First-principles data

| crystal | symmetry | method | S-site Vzz [×10²¹ V/m²] | EFG asymmetry (S) | magnitude of CQ(S) [MHz] | highest ν_NQR(S) [MHz] |
|---|---|---|---|---|---|---|
| C₁₈H₁₀N₂SSe | #31 | r2SCAN+rVV10 | -23.8 | 0.73 | 40.0 | 21.7 |